First-principles data

Task: estimate the r²SCAN result for Ir₂AlB₂ (I4/mmm, #139).
Answer: average QTAIM charge of Ir -1.47 e, average QTAIM charge of Al 2.13 e and average QTAIM charge of B 0.41 e

Task: estimate the r²SCAN result for La₆PdGa₂ (P6̄2m, #189).
Answer: average QTAIM charge of La 0.92 e, average QTAIM charge of Pd -1.96 e and average QTAIM charge of Ga -1.77 e

Q: What does r2SCAN+rVV10 give for Y₈GaP₃Te₄ (R3̄m, #166)?
A: The average QTAIM charge of Y is 1.74 e, the average QTAIM charge of Ga is -2.15 e, the average QTAIM charge of P is -2.03 e and the average QTAIM charge of Te is -1.41 e.

Q: What does r²SCAN give for ordered PdSn₀.₅Ge₀.₅ (Pmc2₁, #26)?
A: The average QTAIM charge of Pd is -0.47 e, the average QTAIM charge of Sn is 0.66 e and the average QTAIM charge of Ge is 0.28 e.

Q: What does r2SCAN+rVV10 give for BaSr2CaCl8 (Pmmm)?
A: The average QTAIM charge of Ba is 1.61 e, the average QTAIM charge of Sr is 1.65 e, the average QTAIM charge of Ca is 1.65 e and the average QTAIM charge of Cl is -0.82 e.

Task: estimate the r²SCAN result for BaSrRhO3 (C2/m).
Answer: average QTAIM charge of Ba 1.48 e, average QTAIM charge of Sr 1.57 e, average QTAIM charge of Rh 0.75 e and average QTAIM charge of O -1.27 e

Task: estimate the r²SCAN result for Sc₃CoPd₂ (P4/mmm, #123).
Answer: average QTAIM charge of Sc 1.53 e, average QTAIM charge of Co -1.50 e and average QTAIM charge of Pd -1.55 e

Q: What does r2SCAN+rVV10 give for C₄H₄N₆O₅ (P2₁/c, #14)?
A: The average QTAIM charge of C is 1.08 e, the average QTAIM charge of H is 0.52 e, the average QTAIM charge of O is -0.53 e and the average QTAIM charge of N is -0.63 e.